tetragonal Y2Ba3O5F2 [I4/mmm] by r2SCAN+SOC -> spin-orbit-induced spin splitting in the valence band 0.00 meV, valence-band spin-splitting strength αv 0.00 eV Å, spin-splitting energy ΔE (CB) 0.00 meV, spin-splitting coefficient α for conduction electrons 0.00 eV Å
monoclinic NH4BAsO4F [Cc] by r2SCAN+SOC -> spin-orbit-induced spin splitting in the valence band 0.00 meV, spin-splitting energy ΔE (CB) 0.00 meV
monoclinic HfCdK2S4 [P2/m] by r2SCAN+SOC -> spin-orbit-induced spin splitting in the valence band 0.00 meV, valence-band spin-splitting strength αv 0.00 eV Å, spin-splitting energy ΔE (CB) 0.00 meV, spin-splitting coefficient α for conduction electrons 0.00 eV Å
monoclinic C18H10Cl2N2 [P2_1/c] by r2SCAN+SOC -> spin-orbit-induced spin splitting in the valence band 0.00 meV, valence-band spin-splitting strength αv 0.00 eV Å, spin-splitting energy ΔE (CB) 0.00 meV, spin-splitting coefficient α for conduction electrons 0.00 eV Å
CDO-type zeolite SiO2 [Cmcm] by r2SCAN+SOC -> spin-orbit-induced spin splitting in the valence band 0.00 meV, valence-band spin-splitting strength αv 0.00 eV Å, spin-splitting energy ΔE (CB) 0.00 meV, spin-splitting coefficient α for conduction electrons 0.00 eV Å
tetragonal PtCs4Te [P4/mmm] by r2SCAN+SOC -> spin-orbit-induced spin splitting in the valence band 0.00 meV, valence-band spin-splitting strength αv 0.00 eV Å, spin-splitting energy ΔE (CB) 0.00 meV, spin-splitting coefficient α for conduction electrons 0.00 eV Å
orthorhombic Zn5Te4S [Imm2] by r2SCAN+SOC -> spin-orbit-induced spin splitting in the valence band 1 meV, valence-band spin-splitting strength αv 0.18 eV Å, spin-splitting energy ΔE (CB) 1 meV, spin-splitting coefficient α for conduction electrons 0.15 eV Å
AgCuCdCl4 [Imma] by r2SCAN+SOC -> spin-orbit-induced spin splitting in the valence band 0.00 meV, valence-band spin-splitting strength αv 0.00 eV Å, spin-splitting energy ΔE (CB) 0.00 meV, spin-splitting coefficient α for conduction electrons 0.00 eV Å